DFT results

titanium-doped ZrO2 in the polar Pca2_1 phase, Ti on 6.25% of cation sites, ε = -1% (biaxial), (111) film, Zr30Ti2O64 SQS supercell, uniform P reversal, oxygen moving across the cation planes via a Pbcm structure by r²SCAN+rVV10 (remark: not checked against measurements) → switching barrier 110.3 meV per formula unit, energy of the reversed state relative to the start, with the dopants left in place -1.9 meV per formula unit, spontaneous polarization (half the charge switched along c) 66.4 μC/cm², spontaneous polarization (normal to the film) 39.2 μC/cm²
germanium-doped ZrO2 in the polar Pca2_1 phase, Ge on 6.25% of cation sites, ε = -3% (biaxial), (001) film, Zr30Ge2O64 SQS supercell, uniform P reversal, oxygen moving across the cation planes via a Pbcm structure by DFT (LDA) (remark: not checked against measurements) → switching barrier 93.7 meV per formula unit, energy of the reversed state relative to the start, with the dopants left in place 0.5 meV per formula unit, spontaneous polarization (half the charge switched along c) 73.3 μC/cm²
bismuth-doped HfO2 in the polar Pca2_1 phase, Bi on 6.25% of cation sites with compensating V_O on 1.56% of O sites, stress-free, single Hf30Bi2O63 special quasirandom structure, collective polarization reversal through the nonpolar tetragonal intermediate by HSE06 on r²SCAN+rVV10 geometries (remark: not checked against measurements; the tetragonal structure is distorted) → switching barrier 80.5 meV per formula unit
La-substituted wurtzite Al0.75Sc0.25N (8.33% cation-site substitution), (0001) epitaxial film, -3% biaxial strain, alloy modeled by one Al32Sc12La4N48 SQS, polarization reversal of 48 formula units along the lowest path found without constraints by HSE06 on r²SCAN+rVV10 geometries (remark: not checked against measurements) → switching barrier 53.4 meV per formula unit
Dy-substituted wurtzite AlN (33.3% cation-site substitution), σ = 0, Al32Dy16N48 SQS (one configuration), lowest path found for P reversal of 48 f.u., no constraint on the path by HSE06 on r²SCAN+rVV10 geometries (remark: not checked against measurements) → switching barrier 21.9 meV per formula unit
calcium-doped Hf0.5Zr0.5O2 in the polar Pca2_1 phase, Ca on 3.12% of cation sites with compensating V_O on 1.56% of O sites, (001) epitaxial film, biaxial strain of 0%, alloy modelled by one Zr16Hf15CaO63 SQS, spatially uniform switching via a tetragonal structure by r²SCAN+rVV10 (remark: not checked against measurements) → switching barrier 49.6 meV per formula unit, energy of the reversed state relative to the start, with the dopants left in place 17.3 meV per formula unit, spontaneous polarization (half the charge switched along c) 48.9 μC/cm²
O-deficient orthorhombic Pca2_1 Hf0.5Zr0.5O2 with uncompensated vacancies on 3.12% of the O sites, zero stress, single Hf16Zr16O62 SQS, homogeneous polarization switching via Pbcm, O ions crossing the cation planes by DFT (LDA) (remark: not checked against measurements) → switching barrier 119.3 meV per formula unit, energy of the reversed state relative to the start, with the dopants left in place 1.6 meV per formula unit, spontaneous polarization (half the charge switched along c) 64.6 μC/cm²
calcium- and hafnium-codoped wurtzite GaN, with 25% and 25% of cation sites occupied, respectively, zero external stress, single Ga24Ca12Hf12N48 SQS cell, concerted ferroelectric switching via layered hexagonal geometry by HSE06 on r²SCAN+rVV10 geometries (remark: not checked against measurements) → switching barrier 137.7 meV per formula unit